Simulation summary

Q: What does SevenNet-0 (machine-learned potential) give for monoclinic Pt2Fe2NiSi2 (Cm, monoclinic) (remark: doubtful: the cell and its end members may not have kept one structure)?
A: The E_mix (ref. Pt2Ni3Si2 and Pt2Fe3Si2, both C2/m) is 15.50 meV/atom.